## Pt₉AgCu₂ in #123
DFT-PBEsol results
mean density of states in a window of roughly ±0.4 eV centred on EF: 0.852 states/eV per atom

## MnSeF in #156, nanosheet, 4 layers
r2SCAN+rVV10 results
remark: doubtful
E_vac − EF: 5.62 eV

## Co₅Pt₂ in #12, (100) surface, 8.0 Å film
DFT-r2SCAN results
remark: doubtful
spin polarisation of the electronic states near the Fermi level: -62.94 %

## Mg2Cd2Se3Te in C2, Sb substituting for Se (site 2 of 2), 1 in 12
BEEF-vdW results
calculated electronic gap between occupied and empty levels: 0.000 eV

## CuInGa₄Se₈ in #111, neutral interstitial H atom, 28-atom cell, from the pure elements
DFT-PBEsol results
E_f: 1.11 eV

## 1T-HfTe₂, Ru substituting for Hf, 1 in 9
rVV10 results
mean density of states in a window of roughly ±0.4 eV centred on EF: 0.362 states/eV per atom

## Ca2Au2PSb in P3m1, Bi substituting for Sb, 1 in 9
SOGGA11 results
remark: doubtful: it includes the strain energy of another functional's geometry
substitutional energy: 0.59 eV

## TaNbGe in #62
SevenNet-l3i5 (machine-learned potential) results
compression modulus: 189 GPa